Na2OsO4 (P-62m, #189), (21-30) surface plane, O-terminated, with NaO (out of NaO2), O, Na, Os (out of NaOs) and O beneath, from the bulk band edges by DFT (r2SCAN) -> ionization energy 4.27 eV
Mg2RuO4 (P4122, #91), (100) surface plane, terminated by half a plane of O, with 2 Mg beneath, from the bulk band edges by DFT (r2SCAN) -> ionization energy 3.69 eV
glaserite-type K3HoV2O8, (01-12) surface plane, O-terminated, with KO beneath, from the bulk band edges by hybrid DFT (HSE06) (remark: 4f levels left out) -> ionization energy 7.53 eV
uranyl selenite (UO2(SeO3)) (P21/m, #11), (10-1) surface plane, terminated by 2 O, with O2Se beneath, from the bulk band edges by r2SCAN+rVV10 -> ionization energy 8.27 eV